Simulation summary

the gas-phase dissociative ionization e⁻ + Ni(CO)3(PH3) → Ni(CO)3⁺ + PH3 + 2 e⁻; PBE0-D3(BJ)//ωB97X-D3(BJ) (remark: not checked against measurements; the double hybrid and the other functionals disagree); thermochemical threshold Eth(0 K) 8.83 eV
wurtzite AlN with Yb on 4.17% of the cation sites, stress-free, one quasi-random Al46Yb2N48 cell, single domain; r²SCAN (remark: the same calculation in r2SCAN+rVV10 missed its lab check); 33 component of the piezoelectric strain tensor d 5.8 pm/V; 31 component of the piezoelectric strain tensor d -2.4 pm/V; 15 component of the piezoelectric strain tensor d -2.7 pm/V; clamped-film piezoelectric coefficient d33,f along c 4.32 pm/V
fourth intermediate in the aqueous cleavage of the Si-O bond of SiF3-OSiH3 (a cluster model of SiO2) by water (helped by NH3), 3 further explicit waters, etchant at 1 mol/L, associative path; at this point: adduct; ωB97M-V/SMD//B3LYP-D4; Wiberg bond index of the Si–O bond to the leaving group 0.31; intrinsic atomic orbital partial charge on the central silicon atom 1.94 e; leaving O atom charge (IAO) -0.84 e
SiH2N(C(CH3)(NCH(CH3)2))(CH(CH3)2) adsorbed on Ni/Si-terminated NiSi(010) (axes b < a < c); RPBE//rev-vdW-DF2 (remark: the same calculation in rev-vdW-DF2 missed its lab check); formation energy with CH4(g), NH3(g), SiH4(g) and H2(g) as reference species 7.59 eV
a-SiO2 with a surface OH coverage of 4.1 per nm², reaction imidazole → N2C3H3* + H* (by N-H scission, opening one of the surface's Si-O bonds), simulation cell cross-section 1.45 nm²; optB88-vdW//r²SCAN+rVV10 (remark: r2SCAN+rVV10 missed its lab check on barriers; one patch of a glass that a learned potential made; the slab has a lower form); reaction barrier from the adsorbed state 2.28 eV; apparent activation energy relative to the separated reactants 0.84 eV
the reaction AlH3(N(CH3)3)* → AlH2(N(CH3)3)* + H* on Al-terminated RuAl(100) precovered with 22.3 Ru per nm², 1.07 nm² cell; rev-vdW-DF2 (remark: this method missed its lab check on clean surfaces' barriers; the layer is metastable); transition-state level on the energy profile, with the gas-phase reactant as zero -5.59 eV; ETS(covered) − ETS(clean), both relative to the gas phase -4.36 eV
monoclinic ZrO2(-111), hydroxylated (4.5 bridging OH per nm²), HfCl4 adsorbed on a full inhibitor layer of aniline (bound by aniline + OH* → C6H6N* + H2O; 2.3 per nm²), less one molecule per cell,, simulation cell cross-section 1.33 nm²; transition-state theory on optB88-vdW//r²SCAN+rVV10 (remark: not checked against measurements; with estimated vibrations); kB T² d ln k_des/dT for molecular desorption at 250 °C 2.58 eV; base-10 logarithm of the rate constant for desorption of the intact molecule in s⁻¹ at 150 °C -13.5; base-10 logarithm of the rate constant for desorption of the intact molecule in s⁻¹ at 250 °C -7.6; base-10 logarithm of the rate constant for desorption of the intact molecule in s⁻¹ at 350 °C -3.6
LiMg2Ga (Fm-3m, #225), r2SCAN-relaxed structure; LAK + Boltzmann transport with a constant mean free path (remark: not checked against measurements); orbital MR (B ⊥ I, Bλ = 100 T nm, three-axis average) 2.5 %; orbital MR (B ⊥ I, Bλ = 1000 T nm, three-axis average) 78 %; relative resistivity change from orbital motion in a longitudinal magnetic field, averaged over three axes at Bℓ = 100 T nm 1.4 %; relative resistivity change from orbital motion in a longitudinal magnetic field, averaged over three axes at Bℓ = 1000 T nm 29 %
bare Ru(0001), reaction Hf(NMe2)4 → C8H23HfN4* + H* (by C-H scission; Hf(NMe2)4 = tetrakis(dimethylamido)hafnium) at a full inhibitor layer of butylamine (bound by BuNH2 → C4H10N* + ½ H2; 2.5 per nm²), less one molecule per cell,, 1.57 nm² cell, gas at 10 Pa; transition-state theory on optB88-vdW//r²SCAN+rVV10 (remark: not checked against measurements; with estimated vibrations); Arrhenius activation energy referenced to the adsorbed state at 250 °C 0.43 eV; log10 of the surface reaction rate constant relative to the adsorbed state, k in s⁻¹, T = 250 °C 8.9; log10 kr (reverse reaction, kr in s⁻¹) at 250 °C 4.2; log10 of the reactive sticking coefficient at 250 °C 0.0
unsupported 8-cation-layer (101) slab cleaved from ferroelectric o-HfO2 (Pca21), polar axis along c, each face with 1 extra O in peroxide form per 36 Å² surface cell; r²SCAN on r²SCAN+rVV10 geometries (remark: not checked against measurements; includes the effect of the field from its faces' net charge; it may have no barrier to the lower form; only metastable); slab energy in excess of the bulk crystal and free O2 at 0 K, divided by the total area of both surfaces 2.099 J/m2; total energy referenced to the bulk monoclinic (P21/c) crystal and isolated O2 molecules at T = 0 K 657.8 meV per cation; energy to add oxygen from O2 to the adsorbate-free film as peroxide, per added atom (negative if downhill) 0.003 eV
TMGa precursor adsorbed on a bare (10-10)-oriented AlN substrate, coverage 1.08 per nm², reacted: split into GaCH3 (on Al and N) and 2 × CH3 (on Al), 2 Ga-C bonds opened; ωB97M-V//r²SCAN+rVV10 (remark: not checked against measurements; other products may be lower); energy of reactive adsorption from the gas phase, negative for exothermic adsorption -2.65 eV
the aqueous cleavage of the Si-O bond of Si(CH3)3-OSiH3 (a cluster model of a low-k organosilicate) by acid hydrolysis with H3O⁺, 3 further explicit waters, etchant at 1 mol/L, an alternative to the lowest path found, associative path; ωB97M-V/C-PCM//B3LYP-D4 (remark: this method missed its lab check; probably too high, as the hydronium must stay beside the bond); Δ‡G at 25 °C (greatest increase from the reactants or any preceding local minimum) 97.6 kJ/mol
anatase TiO2 with 1 V for Ti and 1 N for O in 8 formula units, lowest arrangement found, stress-free, space group Cm; PBEsol (remark: not checked against measurements); lowest optical phonon frequency at q = 0 (24-atom cell, no non-analytic correction) 70 cm⁻¹; highest Γ-point optical phonon frequency (24-atom cell, without LO-TO splitting) 985 cm⁻¹
anatase TiO2 with 1 Zn for Ti and 2 Ta for Ti in 8 formula units, lowest arrangement found, stress-free, space group Cm; r²SCAN+rVV10 (remark: not checked against measurements); greatest distance of any O atom from its ideal site 0.21 angstrom
molecule of HNO2 in an aqueous environment, singlet, protonated at O; ligand, in any protonation state: nitrite; B3LYP-D4/C-PCM with no outer waters; largest harmonic vibrational wave number ν̃ 3671 cm⁻¹
*SiHF2 → *SiHF + *F over Rh(111); harmonic transition-state theory on optB88-vdW//rev-vdW-DF2 (remark: the same calculation in rev-vdW-DF2 missed its lab check on barriers); base-10 logarithm of the forward reaction rate constant in s⁻¹ at 200 °C -0.8; base-10 logarithm of the forward reaction rate constant in s⁻¹ at 300 °C 1.5; base-10 logarithm of the forward reaction rate constant in s⁻¹ at 400 °C 3.2; log10(k_rev/s⁻¹) at 300 °C, per site at unit coverages 10.1
regular aluminum-oxygen bond near the interface of amorphous HfO2 on amorphous Al2O3, 0.3 Å into the amorphous Al2O3 from interface 2, total charge 0, reaction: Al-O + H2O → Al-OH + H-O; HISS + transition-state theory with a kT/h prefactor (remark: one path at one site in one model; not checked against measurements); log₁₀ of the forward reaction rate (s⁻¹) including zero-point energy at 125 °C 4.3; log₁₀ of the forward reaction rate (s⁻¹) including zero-point energy at 400 °C 8.1
gallium zinc oxide (amorphous, 2 Ga per 1 Zn), Zn atom (bonded to 4 O; 2.60 Å from the defect) at interstitial H (charge -1; as a hydroxyl; nearest metals Zn at 2.6 Å, Zn at 2.6 Å, Zn at 2.6 Å, Zn at 2.7 Å and Zn at 2.7 Å); r²SCAN (remark: such values missed their lab check; a learned potential made the glass; metals trap two of the electrons, and in HSE06 such forms are almost never as stable as charge +1; includes a lasting rearrangement of the glass); nuclear quadrupole coupling constant C_Q of ⁶⁷Zn -35.4 MHz; EFG asymmetry parameter η 0.39
zinc-blende GaAs (F-43m), Si migration by the interstitial mechanism, path: the lowest for long-range travel, charge +2; r²SCAN (remark: this method missed its lab check); activation energy for migration under hydrostatic strain, volume change -1.5% 1.037 eV; activation energy for migration under hydrostatic strain, volume change +1.5% 0.974 eV; diffusion barrier with -2% equibiaxial strain applied in the (001) plane (most favourable orientation) 0.968 eV; diffusion barrier with +2% equibiaxial strain applied in the (001) plane (most favourable orientation) 0.910 eV; Em under [110] uniaxial stress at -1% strain (most favourable orientation) 0.952 eV; Em under [110] uniaxial stress at +1% strain (most favourable orientation) 0.910 eV
gaseous Ta(SH)⁺, cation of: (sulfanyl)tantalum; ωB97M-V//ωB97X-D3(BJ); spin multiplicity of the ground state 4
surface reaction HCO_ads → CO_ads + H_ads on TiN(100), N/Ti termination; rev-vdW-DF2; dTS(C-H), breaking bond 1.67 angstrom; magnitude of the imaginary vibrational wavenumber at the saddle point, slab kept rigid 419 cm⁻¹; total net Bader charge of the adsorbed species in the TS geometry -0.61 e; ZPE difference between transition state and initial state -0.19 eV
BHOC(CF3)(CHC(CF3)(O))/Ir(211); rev-vdW-DF2; minimum adsorbate–surface B–Ir distance 2.09 angstrom; minimum adsorbate–surface C–Ir distance 2.13 angstrom; minimum adsorbate–surface O–Ir distance 2.05 angstrom; intra-adsorbate B–H bond length 1.20 angstrom; intra-adsorbate B–O bond length 1.37 angstrom; longest O-C bond length in the adsorbate 1.39 angstrom
reaction TaCl4(OAc)(g) + e⁻ → TaCl3(OAc)⁺(g) + Cl(g) + 2e⁻; ωB97M-V//ωB97X-D3(BJ) (remark: not checked against measurements); thermochemical threshold Eth(0 K) 10.59 eV
WS2 (3 layers, stacked AbA CaC AcA), stacking listed bottom to top, anions in uppercase; LDA (remark: not checked against measurements; the LDA lacks long-range dispersion); interlayer E_bind (per interface) 12.40 meV/Å^2
the reaction Ta(NH2)I4* → Ta(NH2)I3* + I* on N-terminated ε-TaN(10-11); harmonic transition-state theory on r²SCAN+rVV10//rev-vdW-DF2 (remark: the same calculation in rev-vdW-DF2 missed its lab check on barriers; the barrier may be far too high, as the path may not begin at the reactant's lowest pose); base-10 logarithm of the forward reaction rate constant in s⁻¹ at 200 °C 4.9; base-10 logarithm of the forward reaction rate constant in s⁻¹ at 300 °C 6.2; base-10 logarithm of the forward reaction rate constant in s⁻¹ at 400 °C 7.1; log10(k_rev/s⁻¹) at 300 °C, per site at unit coverages -5.9
clean W(110), bis(ethylbenzene)molybdenum adsorbed on a full inhibitor layer of acetylacetone (enol) (bound by Hacac → C5H7O2* + ½ H2; 2.7 per nm²), less one molecule per cell,, 1.48 nm² supercell, gas pressure 10 Pa; transition-state theory on rev-vdW-DF2//r²SCAN+rVV10 (remark: not checked against measurements; with estimated vibrations); log10 θeq of the intact molecule at 250 °C, neglecting reactions -6.3
clean Cu(111), reaction HfCp(NMe2)3 → Hf(C5H5)(NMe2)2* + NMe2* (HfCp(NMe2)3 = (cyclopentadienyl)tris(dimethylamido)hafnium) at a full inhibitor layer of 1-octanethiol (bound by OctSH → C8H17S* + ½ H2; 6.1 per nm²), simulation cell cross-section 1.48 nm²; rev-vdW-DF2//r²SCAN+rVV10 (remark: not checked against measurements; a surface atom is drawn up, over an unknown barrier; from a constrained structure, not a true saddle; its electronic state is in doubt); apparent activation energy relative to the separated reactants 3.91 eV; reaction barrier from the adsorbed state 4.37 eV; inhibitor-induced shift in transition-state energy (inhibited minus uninhibited surface, each at its best site) 4.10 eV
the gas-phase reaction Sn(NEtMe)2 → SnH(NEtMe) + MeN=CHMe; ωB97M-V//PBE0-D3(BJ) (remark: not checked against measurements); reaction enthalpy at 298 K 107.2 kJ/mol; ΔGr at 298 K and 1 bar 52 kJ/mol; ΔGr at 500 K and 1 bar 11 kJ/mol; ΔGr at 700 K and 1 bar -29 kJ/mol
Ti2SnC MAX phase (P63/mmc); LAK (remark: not checked against measurements); combined area of the spin-up and spin-down Fermi surfaces 23.5 Å⁻²; average Fermi velocity 6.01 ×10⁵ m/s; Fermi-level DOS per atom 0.398 states/(eV atom)
W–O bond cleavage in WO2(OH)-OWO2OH (a cluster model of WO3) by OH⁻ in aqueous solution, extra explicit H2O: 4, etchant: 1 mol/L, reaction type: hydrolysis; PBE0-D3(BJ)/SMD//B3LYP-D4 (remark: this method missed its lab check; the metal has fewer neighbors than in many solids, so may react far more easily than its film; the metal may hold too few waters; ωB97M-V's barriers on metals are below measured ones; forms with a further bridge, which can be much lower, were left out); Δ‡G at 25 °C (greatest increase from the reactants or any preceding local minimum) 33.8 kJ/mol; decadic logarithm of the Eyring–Polanyi rate per bond in s⁻¹ at 25 °C with etchant at 1 mol dm⁻³ 6.9
β-Si3N4(0001) surface terminated with 6.0 OH nm⁻² and 6.0 NH nm⁻², reaction O-H* + MoCl5 → O-MoCl4* + HCl at a full inhibitor layer of (dimethylamino)trimethylsilane (bound by SiMe3(NMe2) + H* → SiC3H9* + C2H7N; 2.0 per nm²), simulation cell cross-section 1.50 nm²; HSE06-D3(BJ)//r²SCAN+rVV10 (remark: not checked against measurements; from a constrained structure, not a true saddle; the slab has a lower form); apparent activation energy relative to the separated reactants 1.37 eV; reaction barrier from the adsorbed state 1.95 eV; inhibitor-induced shift in transition-state energy (inhibited minus uninhibited surface, each at its best site) 1.35 eV
gas-phase dissociative electron attachment e⁻ + Zr(OMe)4 → Zr(OMe)3⁻ + OCH3; PBE0-D3(BJ)//ωB97X-D3(BJ) (remark: not checked against measurements); thermochemical threshold Eth(0 K) 4.44 eV